First-principles data

YAl<sub>7</sub>N<sub>8</sub> (Cm, monoclinic), point defect O<sub>N</sub> / r2SCAN, against HSE06's band edges / defect's donor level, below the conduction-band bottom: 0.64 eV / defect's deepest level, from the nearer band edge: 0.64 eV / peak of the defect's emission: 2.34 eV / defect's classical barrier to capture: 0.88 eV
CaNi<sub>3</sub>AgB (P6/mmm, hexagonal) / r2SCAN+rVV10 / net magnetic moment: 0.0 μB per atom
Li<sub>2</sub>ZrI<sub>6</sub> (P-31m, trigonal) / r2SCAN+rVV10 / bulk modulus: 15 GPa
Mn<sub>5</sub>V<sub>4</sub>O<sub>12</sub> (C2/c, monoclinic) / r2SCAN+U / bulk modulus: 168 GPa